Computed values

Crystal & Space group & Case & Functional & Remark & Result \\
\hline
LiC & Immm & +1.2% biaxial strain in the (001) plane & PBEsol & - & total energy per atom referenced to zero strain 1.078 meV/atom; average in-plane stress (σ$_{xx}$ + σ$_{yy}$)/2 (tensile > 0) 1.474 GPa \\
ditantalum pentoxide (Ta$_{2}$O$_{5}$) & Pbam & (010) biaxial strain, ε = +1.2% & LDA & doubtful & directional harmonic mean hole mass ⟨1/m$_{h}$*⟩⁻¹ 5.715 m0 \\
C$_{3}$Si$_{2}$Sn & Cm & (001) biaxial strain, ε = -1.5% & PET-OMat-S (machine-learned potential) & - & atomic volume 12.0 Å³/atom \\
CrN$_{2}$W & P-6m2 & - & SCAN & not the ground state; doubtful: it includes the strain energy of another functional's geometry & E$_{form}$ -0.35 eV/atom \\